DFT results

MgO (magnesium oxide), Fe on the Mg site, charge: +1 e, spin state: S = 5/2, approximate point group: m-3m (Oh); PBEsol on HSE06 geometries; total iron spin population 4.02 electrons; total magnesium spin population 0.05 electrons; total oxygen spin population 0.93 electrons